Calculated properties

| crystal | case | method | remark | bare-substrate work function [eV] |
|---|---|---|---|---|
| bare Al(111) | ordered monolayer of the thiol C6HF5S (R-SH → RS* + ½ H2, R = pentafluorophenyl), 2.9 molecules per nm², 1 per cell | r2SCAN+rVV10 on rev-vdW-DF2 geometries | not checked against measurements | 4.14 |
| bare Cu(100) surface | ordered monolayer of the phosphonic acid C6H6F9O3P (R-PO(OH)2 → RPO3H* + ½ H2, R = 1H,1H,2H,2H-perfluorohexyl), 3.16 × 10¹⁴ molecules/cm², 1 per cell | optB88-vdW on rev-vdW-DF2 geometries | not checked against measurements; noisy by about 0.05 eV | 4.87 |